Calculated properties

r2SCAN+rVV10 gives the reaction Ru(EtCp)(dmpd) → Ru(dmpd)* + EtCp* (Ru(EtCp)(dmpd) = (2,4-dimethylpentadienyl)(ethylcyclopentadienyl)ruthenium) on clean TiN (100) facet (1.16 nm² cell) (remark: not checked against measurements) a reaction energy before product desorption, relative to the separated reactants of -0.95 eV.
r2SCAN+rVV10//rev-vdW-DF2 predicts that CH₃CH(OH)CH₂NCH₂* ⟶ CH₃CH(O)CH₂NCH₂* + H* at the Ni-terminated (100) facet of δ-phase Ni₂Si (lattice constants b < a < c) (remark: not checked against measurements) has a ΔE_rxn (species adsorbed separately) of -0.48 eV.
optB88-vdW//rev-vdW-DF2 gives the surface reaction Si₃H₈* + Cl* → SiH₃SiH₂SiH₂* + HCl* on the Si-terminated Mo₃Si(110) surface (remark: not checked against measurements; an adsorbate has partly split) a ΔE_rxn (species adsorbed separately) of 0.88 eV.
HSE06-D3(BJ)//r2SCAN+rVV10 predicts that the reaction H* + H* → H2(g) (recombinative desorption) at the two atoms of one dimer (Si-H and Si-H) on hydrogen-covered silicon (001)-2×1 surface with a single arsenic atom in the nearest like top-layer site without a bond to the reaction site (no H on As, 2.36 nm² cell) (remark: not checked against measurements) has a reaction energy ΔE_r to the isolated products of 2.18 eV, an energy of reaction to the adsorbed products (desorption not included) of 2.10 eV and a desorption energy of the gaseous product of 0.08 eV.
RPBE//r2SCAN+rVV10 gives the reaction SiMe2(NMe2)2 → SiMe2(NMe2)* + NMe2* (with further changes of bonds; SiMe2(NMe2)2 = bis(dimethylamino)dimethylsilane) on clean (001) surface of C54-TiSi₂ (1.57 nm² cell) (remark: not checked against measurements; other bonds change too; the slab has a lower form) a reaction energy before product desorption, relative to the separated reactants of 0.04 eV.
rev-vdW-DF2 predicts that CH₃CH(CH₃)NCHCH₃_ads → CH₃CH(CH₃)NCCH₃_ads + H_ads on aluminum-terminated theta-phase CuAl₂(001) (remark: not checked against measurements) has a ΔE_rxn (species adsorbed separately) of 0.77 eV.
optB88-vdW//rev-vdW-DF2 gives the reaction cyclo[C(CH3)N(CH3)SiHN(CH3)]* → cyclo[C(CH3)N(CH3)SiN(CH3)]* + H* on Co(0001) (remark: not checked against measurements) a ΔE_rxn (species adsorbed separately) of -0.14 eV.
optB88-vdW//rev-vdW-DF2 gives CCHCHC* → CHCHC* + C* on Al-terminated γ-TiAl(110) (remark: not checked against measurements) a ΔE_rxn (species adsorbed separately) of 0.46 eV.
RPBE//r2SCAN+rVV10 predicts that the reaction O-H* + SnI4 → O-SnI3* + HI (first ligand exchange) on hydroxylated (110) face of rutile SnO₂ with 4.7 terminal OH and 4.7 bridging OH per nm² (1.29 nm² cell) (remark: not checked against measurements; other bonds change too; sensitive to the slab's thickness) has an overall reaction energy, from separated reactants to separated products of 1.32 eV and an energy of reaction from isolated reactants to adsorbed products, before any product desorbs of 1.80 eV.
r2SCAN+rVV10 gives the reaction Al(CH3)2* → AlCH3* + CH3* (decomposition of an adsorbed fragment; the group's CH3 moves to a surface Si atom that is three or more bonds from its site, and its Al atom bonds to a surface Si atom that is two bonds from its site) at the two atoms of one dimer (Si-Al(CH3)2 and Si-CH3) on otherwise bare Si(001)-(2×1) (2.36 nm² cell) (remark: not checked against measurements; the surface rearranged as it relaxed) a ΔE_r to the product at the lowest-energy site found of -1.43 eV.
optB88-vdW//r2SCAN+rVV10 gives the reaction PhCOOH → C7H5O2* + H* (by O-H scission, opening one of the surface's Si-N bonds; PhCOOH = benzoic acid) on amorphous Si₃N₄ film surface with NH₂ and NH site densities of 4.3 and 4.3 nm⁻², respectively (1.16 nm² cell) (remark: not checked against measurements; its edge-sharing tetrahedra may be unusually reactive; one patch of a glass that a learned potential made; the slab has a lower form) a reaction energy before product desorption, relative to the separated reactants of -1.47 eV.
RPBE//r2SCAN+rVV10 gives the etch step *RuO2F + *F → RuO2F2(g) (the Ru is an adatom, and takes F from the terrace) on F-covered Ru(0001) (1.0 F atoms per nm² on the terrace) (1.01 nm² cell) (remark: not checked against measurements; a structure isn't fully relaxed; its electronic state is in doubt) a ΔE_rxn before desorption of the products of 0.16 eV and a product desorption energy of 3.08 eV.
HSE06-D3(BJ)//r2SCAN+rVV10 gives the etch step HBr(g) → Br (on 1 Al) + H (on 1 O) (HBr splitting its H-Br bond, starting over Al and O) on clean α-Al₂O₃(1-102) surface (1.22 nm² cell) (remark: not checked against measurements) a ΔE (separated reactants → product) of -2.14 eV.
rev-vdW-DF2 predicts that the reaction CH3Cl* → CH3* + Cl* on Ru/Si-terminated CsCl-type RuSi(110) (remark: not checked against measurements) has a ΔE_rxn (species adsorbed separately) of -0.51 eV.
r2SCAN+rVV10//rev-vdW-DF2 predicts that the reaction H2O* → OH* + H* on Al/Ni-terminated NiAl(110) (remark: not checked against measurements) has a ΔE_rxn (species adsorbed separately) of -0.61 eV.
optB88-vdW//rev-vdW-DF2 gives the bond scission of adsorbed SiF₂CH₃ that gives SiFCH₃* and F* on tungsten (110) (remark: not checked against measurements) a ΔE_rxn (species adsorbed separately) of 0.21 eV.
RPBE//rev-vdW-DF2 gives Ir(CO)₃* + AlH₃Cl* → IrH(CO)₃* + AlH₂Cl* on IrAl(110) (Al/Ir termination) (remark: this method puts whole depositions too far uphill; a bond is so stretched that an adsorbate may be little more than its pieces) a ΔE_rxn (species adsorbed separately) of -0.22 eV.
HSE06-D3(BJ)//r2SCAN+rVV10 gives the reaction Bi (adatom) + Sb (top layer) → Bi (top layer) + Sb (adatom) (an adatom's exchange into the top layer) on clean GaSb(110) surface (1.58 nm² cell) (remark: not checked against measurements) an energy of reaction of 0.26 eV.
RPBE//r2SCAN+rVV10 gives the reaction NMe2* → NMe* + CH3* (ligand's decomposition on a metal; following HNMe2 → NMe2* + H) on Ir(111) surface, no adsorbates or surface termination groups (1.02 nm² cell) (remark: not checked against measurements) an energy of reaction of -0.33 eV and a ΔE_r to the product at the lowest-energy site found of -0.57 eV.
r2SCAN+rVV10 predicts that the ligand transfer F* + SiHCl(CH3)2 → Cl* + SiHF(CH3)2, which hands Cl to a top Hf atom (originally bonded to 5 F and 3 O) on HfO₂(-111) (monoclinic, fluorinated surface, 18.3 F/nm²) (1.31 nm² cell) (remark: not checked against measurements; the ligand ends on another atom; the starting site has a lower form; the surface is metastable, as it has a lower form) has a net reaction energy including product desorption, relative to the separated reactants of 0.06 eV.
rev-vdW-DF2 on r2SCAN+rVV10 geometries gives the reaction Si-CH3 + CH3OH → Si-OCH3 + CH4 of one molecule with one Si-CH3 bond in a-SiCN:H with 39 at.% H (modeled as Si₃₆N₂₂C₂₈H₅₄) (at one 1.87 Å bond picked as typical, with the attacked Si bonded to 1 N and 3 C, and the leaving C to 3 H and 1 Si at angles of 111°, 111° and 112° to the bond) (remark: the same calculation in r2SCAN+rVV10 missed its lab check on reaction energies; the glass is a bond-switching model) a reaction energy E_rxn (w.r.t. the isolated molecule and bare glass, by-product outgassed, negative if downhill) of -1.28 eV.
rev-vdW-DF2 predicts that the reaction BCl* + H* → HCl* + B* on Ni(111) (remark: not checked against measurements) has a ΔE_rxn (species adsorbed separately) of 2.16 eV.
optB88-vdW//rev-vdW-DF2 predicts that the reaction Mo(EtCp)* → Mo(cyclo[C(CH2CH2)CHCHCHCH])* + H* on Mo(110) (remark: this method puts whole depositions too far uphill) has a ΔE_rxn (species adsorbed separately) of -0.29 eV.
rev-vdW-DF2 gives the bond-breaking step that turns adsorbed CH₃CNCH₃ into adsorbed CH₃CNCH₂ plus hydrogen adatom on Al/Rh-terminated RhAl(110) (remark: not checked against measurements) a ΔE_rxn (species adsorbed separately) of 0.64 eV.